DFT results

compound  space group  system  method  remark  result
TiMoSTe₃  P3m1  vanadium on the titanium site, substitution level 1/4  DFT (r2SCAN)  doubtful: the moment doesn't fit the electron count, so bands are partly filled on this k-mesh  calculated width of the largest electronic gap close to EF 0.221 eV; calculated highest occupied to lowest unoccupied eigenvalue gap 0.000 eV
Ni₂Ga₂Al  P3̄m1  -  DFT-LDA  doubtful: it includes the strain energy of another functional's geometry  formation energy per atom -0.55 eV per atom
Ag₂TeS₂Se(010)  Cmc2₁  4.2 Å slab  DFT (PBEsol)  -  E_vac − E_CBM 4.24 eV
Pb₅STe₄  Immm  -  DFT (PBEsol)  -  reciprocal of the direction-averaged inverse hole effective mass 0.141 m_0